Simulation summary

* AlTi3C [#63], neutral aluminum interstitial (Al_i), 30-atom supercell, referenced to the pure elements: r²SCAN defect formation enthalpy ΔH_f 2.94 eV
* Al2ZnCu4Ti [#123], substitutional gallium on the zinc site (GaZn), 1-in-4 replacement: HSE06 mean density of states in a window of roughly ±0.4 eV centred on E_F 0.314 states/eV per atom
* Pd3CaSr2Sb4 [#115], neutral antimony vacancy (VSb) (site 2 of 3), 30-atom supercell, referenced to the pure elements: PBEsol defect formation enthalpy ΔH_f 1.18 eV
* V2TiTa3C6 [#156], substitutional boron on the carbon site (B_C) (site 2 of 6), 1-in-24 replacement: HSE06 (remark: doubtful: the cells may differ in a second way, such as a distortion that only some of them made, so their differences needn't come from the stated change) mean density of states in a window of roughly ±0.4 eV centred on E_F 0.276 states/eV per atom
* CaSb (10-10) [#194], 8.2 Å thick layer: revTPSS (remark: doubtful: it includes the strain energy of another functional's geometry) surface energy γ 0.47 J m⁻²
* tolovkite (IrSbS) [#198], substitutional bromine on the sulfur site (BrS), 1-in-8 replacement: r2SCAN+D3(BJ)-ATM (remark: doubtful: the moment doesn't fit the electron count, so bands are partly filled on this k-mesh) total magnetization of the cell 0.777 μB, highest spin magnetic moment among all atomic sites 0.087 μB
* CaSrBa2 [#216]: PBEsol lowest Γ-point phonon frequency excluding acoustic modes (imaginary reported as negative) 66.40 cm^-1
* Mo2SSe3 [#25], substitutional iron on the molybdenum site (FeMo) (site 3 of 4), 1-in-8 replacement: r2SCAN+rVV10 substitutional energy 2.82 eV
* SnPd7P2 [#69]: HSE06 calculated energy band gap 0.00 eV
* chalcopyrite CuBSe2 [I-42d], Pd substituting for Cu, 6.25% Pd: HSE06 (remark: doubtful) calculated maximum gap around the Fermi energy 1.160 eV
* Sn2Ge9Si [#156], substitutional gallium on the tin site (GaSn) (site 1 of 2), 1-in-8 replacement: PBEsol (remark: doubtful) substitutional energy -0.28 eV
* NiVSrAs2 [#119], neutral vanadium vacancy (Vac_V), 25-atom supercell, referenced to the pure elements: AM05 (remark: doubtful: it includes the strain energy of another functional's geometry) defect formation enthalpy ΔH_f 0.69 eV
* Cs2SiH6 (11-20) [#164], 8.6 Å thick layer: EV93 electron affinity χ 1.99 eV
* Au4NiY5 (101) [#123], 10.3 Å thick layer: r2SCAN+rVV10 mean density of states in a window of roughly ±0.2 eV centred on E_F 0.618 states/eV per atom
* NiPt4Ti5Ge5 [#8], neutral titanium vacancy (VTi) (site 1 of 5), 45-atom supercell, referenced to the pure elements: PBEsol (remark: doubtful) defect formation enthalpy ΔH_f 4.11 eV
* SrLaZn2Si2 [P-3m1], (11-20) surface, 8.4 Å film: HSE06 calculated energy band gap 0.00 eV
* NiTiSi4 [#12]: r²SCAN mean density of states in a window of roughly ±0.4 eV centred on E_F 0.299 states/eV per atom
* Mg4Sc3Ag [P4/mmm], (110) surface, 12.3 Å film: HISS mean density of states in a window of roughly ±0.2 eV centred on E_F 0.640 states/eV per atom
* OsRbCsO4 [#82], substitutional calcium on the rubidium site (CaRb), 1-in-4 replacement: r²SCAN total magnetization of the cell 1 μB, highest spin magnetic moment among all atomic sites 0.116 μB
* GaMn4Ge [#63]: r²SCAN mean bond length at the Ga site for 9-fold coordination 2.639 Å
* Al2ZnSc3 (110) [#123], 9.3 Å thick layer: SevenNet-l3i5 (machine-learned potential) surface energy γ 1.02 J m⁻²
* Au2Sr4O [#139]: HSE06 (remark: doubtful: it includes the strain energy of another functional's geometry) formation energy from the elements -1.16 eV atom⁻¹
* CuCo3 [#166]: HSE06 mean density of states in a window of roughly ±0.2 eV centred on E_F 0.323 states/eV per atom, spin polarization P close to the Fermi level -36.41 %, highest spin magnetic moment among all atomic sites 2.067 μB
* Zn2ZrSc [#225], neutral zirconium on the scandium site (ZrSc), periodic cell with 32 atoms: PBEsol mean density of states in a window of roughly ±0.4 eV centred on E_F 0.822 states/eV per atom
* Ni5Fe (110) [#123], 3.5 Å thick layer: r²SCAN mean density of states in a window of roughly ±0.2 eV centred on E_F 1.095 states/eV per atom, spin polarization P close to the Fermi level -65.81 %, highest spin magnetic moment among all atomic sites 3.334 μB
* Ga3Pt2Mg4, slab model of the (100) surface, around 14 Å in thickness, indices relative to the ordered structure's axes: HSE06 work function 3.06 eV
* Nb5Te4 [I4/m], (101) surface, 10.3 Å film: HSE06 mean density of states in a window of roughly ±0.2 eV centred on E_F 0.374 states/eV per atom
* In3Pt2 [#164], substitutional iron on the indium site (FeIn) (6-fold site), dopant: Fe, 11.1%: PBEsol+DMFT long-time d-shell moment in the paramagnet (maximum over sites) 2.898 μB, maximum instantaneous local moment of a d shell 3.000 μB
* LiRbCl2 [#63], substitutional selenium on the chlorine site (SeCl) (4-fold site), 1-in-24 replacement: r2SCAN+rVV10 substitutional energy 3.35 eV
* Pb2ZnPt3 [#63]: BLYP (remark: doubtful: it includes the strain energy of another functional's geometry) formation energy from the elements -0.28 eV atom⁻¹
* Ni2LaSbN [#63]: r²SCAN a 3.793 Å, cell parameter along the b axis 12.15 Å, cell parameter along the c axis 7.072 Å, crystal density 7.992 g/cc, average nearest-neighbour interatomic distance 2.168 Å, mean bond length at the N site for 2-fold coordination 1.887 Å
* Sn3Y4La2O2 [#139], neutral yttrium on the tin site (YSn) (9-fold site), 33-atom supercell, referenced to the pure elements: WC (remark: doubtful: it includes the strain energy of another functional's geometry) defect formation enthalpy ΔH_f 3.57 eV